Simulation summary

fluorite-type CuAl<sub>2</sub> (Fm-3m) | PBEsol | density of states within about 0.4 eV of the Fermi level: 0.276 states/eV per atom
MoSiC<sub>2</sub> (P3m1), neutral missing molybdenum atom (site 2 of 2), supercell of 32 atoms | LDA | density of states within about 0.4 eV of the Fermi level: 0.429 states/eV per atom
Ni<sub>9</sub>Fe<sub>2</sub>Mn (P4/mmm), lithium-for-nickel substitution (site 4 of 4), with 11.1% lithium | r2SCAN | density of states within about 0.4 eV of the Fermi level: 0.487 states/eV per atom | spin polarisation near the Fermi level: -43.22 % | net spin moment of the cell: 14.95 μB | largest spin moment on one atom: 3.709 μB
InBTeF<sub>4</sub> (F-43m) | PBE | density of states within about 0.4 eV of the Fermi level: 0.170 states/eV per atom
Ti2WMoSi4 (Pmm2), neutral Si vacancy (next to 2 Mo, 6 Si, 2 Ti and 2 W), 32-atom cell | PBEsol | density of states within about 0.4 eV of the Fermi level: 0.549 states/eV per atom
WNbSe<sub>4</sub> (Pmmn), neutral lithium interstitial, supercell of 24 atoms | r2SCAN+rVV10 (remark: doubtful) | density of states within about 0.4 eV of the Fermi level: 0.357 states/eV per atom
IrNi<sub>3</sub>Si<sub>4</sub> (Pm) | PBEsol | density of states within about 0.4 eV of the Fermi level: 0.283 states/eV per atom
pyrite-type PtBi2 (Pa-3) | RPBE (remark: doubtful) | density of states within about 0.4 eV of the Fermi level: 0.345 states/eV per atom
D019 SnMg<sub>3</sub>, neutral magnesium self-interstitial, supercell of 24 atoms | LDA | density of states within about 0.4 eV of the Fermi level: 0.367 states/eV per atom
TiNbS<sub>4</sub> (P-6m2), neutral niobium on the titanium site, supercell of 24 atoms | GFN1-xTB (tight binding) (remark: doubtful: it relaxed to a cell whose proportions differ from the given one's by over 8%) | density of states within about 0.4 eV of the Fermi level: 0.913 states/eV per atom
CuMgSrSb<sub>2</sub> (P3m1) | PBEsol | density of states within about 0.4 eV of the Fermi level: 0.438 states/eV per atom
WNb<sub>3</sub>Hf<sub>2</sub>N<sub>6</sub> (P3m1), tantalum-for-tungsten substitution, on 1 of 4 sublattice sites | PBE | density of states within about 0.4 eV of the Fermi level: 0.302 states/eV per atom